Simulation summary

Q: What does SevenNet-l3i5 (machine-learned potential) give for HgZnS2 (Pmn21) (remark: without LO-TO splitting)?
A: The highest Γ-point phonon frequency is 295 cm^-1.

Task: estimate the DFT (r2SCAN) result for cubic Bi3FeO (Pm-3m) (remark: not the ground state; doubtful; without LO-TO splitting).
Answer: highest Γ-point phonon frequency 172 cm^-1

Task: estimate the optB88-vdW result for cubic LaSn2 (Fd-3m) (remark: without LO-TO splitting).
Answer: highest Γ-point phonon frequency 158 cm^-1

Q: What does PET-OMat-S (machine-learned potential) give for tetragonal Fe5Al4Si (P4/mmm) (+3% (110) biaxial strain) (remark: without LO-TO splitting)?
A: The highest Γ-point phonon frequency is 354 cm^-1.

Task: estimate the DFT (PBEsol) result for rhombohedral In2Al5As4P3 (R3m) ((0001) in-plane biaxial strain of +1%, no out-of-plane cell relaxation) (remark: without LO-TO splitting).
Answer: highest Γ-point phonon frequency 433 cm^-1

Q: What does DFT (PBEsol) give for trigonal In4P2AsSb (P3m1) (remark: without LO-TO splitting)?
A: The highest Γ-point phonon frequency is 310 cm^-1.

Task: estimate the SevenNet-0 (machine-learned potential) result for tetragonal Ga4GeAs2Se (I-42m) (same cell size and shape as Ga4GeSb2Se) (remark: without LO-TO splitting).
Answer: highest Γ-point phonon frequency 193 cm^-1

Task: estimate the PET-MAD-S 1.6+D3(BJ) (machine-learned potential) result for orthorhombic FrLiZnTeSe (C2221) (remark: without LO-TO splitting).
Answer: highest Γ-point phonon frequency 362 cm^-1